Simulation summary

DFT-LDA run on Ta4IrZn3 (Pmmm) (remark: doubtful: it includes the strain energy of another functional's geometry) finished: formation energy from the elements = -0.15 eV atom⁻¹
DFT (r2SCAN) run on MnGa₂S₂Se₂ (P1) finished: formation energy from the elements = -0.87 eV atom⁻¹
MACE-MPA-0 (machine-learned potential) run on Sr₂Lu₂O₅ (P4/mmm) finished: formation energy from the elements = -3.26 eV atom⁻¹
hybrid DFT (HSE06) run on YRu₂Cu₃ (P6/mmm) finished: formation energy from the elements = 0.06 eV atom⁻¹